Task: estimate the HSE06 result for the (010) face of Ca₃Pd₄Sn₂ [C2/m, No. 12] (6.8 Å thick film) (remark: doubtful).
Answer: mean density of states in a window of roughly ±0.2 eV centred on EF 0.502 states/eV per atom

Q: What does sX-LDA give for the (100) face of Si₂GeSn [Ama2, No. 40] (H-capped slab of thickness 8.0 Å)?
A: The theoretical min. direct gap is 1.226 eV.

Q: What does GGA-PBEsol give for SbAs₃N₄O₄ [P1, No. 1]?
A: The me* is 0.51 mₑ.

Task: estimate the GGA-PBEsol result for the (111) face of antifluorite Mg₂Si (14.6 Å thick film).
Answer: E_vac − E_CBM 2.95 eV

Q: What does HSE06 give for the (010) face of Pt₅NiGeSi₂ [Amm2, No. 38] (11.5 Å thick film) (remark: doubtful: it includes the strain energy of another functional's geometry)?
A: The E_surf is 1.65 J m⁻².

Task: estimate the r²SCAN result for the (110) face of Rb₂IrO₂F₄ [C2/m, No. 12] (5.2 Å thick film).
Answer: E_surf 0.26 J m⁻²

Task: estimate the GGA-PBEsol result for Pt substituting for Bi (site 2 of 2) in GeBi4Te7 [P-3m1] (1 in 12) (remark: doubtful: the moment doesn't fit the electron count, so bands are partly filled on this k-mesh).
Answer: net spin magnetic moment per cell 0.876 μ_B and largest on-site spin moment 0.177 μ_B

Q: What does HSE06 give for a (0001) slab of V₂Ru (approx. thickness: 13 Å, orientation: {111} (parent cubic basis))?
A: The work function φ is 3.99 eV.

Task: estimate the LDA result for a neutral P vacancy (site 4 of 5) in InGaAl₃P₅ [Cm, No. 8] (30-atom host supercell) (remark: doubtful).
Answer: net spin magnetic moment per cell 0.010 μ_B and largest on-site spin moment 0.001 μ_B

Q: What does r²SCAN give for a S dopant on a Se site in Sn₃SeTe₂ [P-3m1, No. 164] (on 1 of 4 sublattice sites) (remark: doubtful: the cells may differ in a second way, such as a distortion that only some of them made, so their differences needn't come from the stated change)?
A: The unit-cell parameter a is 4.461 Å, the c lattice constant is 10.75 Å, the avg. dopant–NN distance (6 neighbors) is 3.053 Å and the lattice volume change on a per-atom basis is 2.108 %.

Task: estimate the HSE06 result for the (001) surface of Ni2SeTe2 [P-1] (5.0 Å film) (remark: doubtful: it includes the strain energy of another functional's geometry).
Answer: E_surf 0.22 J m⁻²

Q: What does r²SCAN give for the (100) face of Si₂CGe [C2, No. 5] (17.2 Å thick film)?
A: The E_surf is 1.16 J m⁻².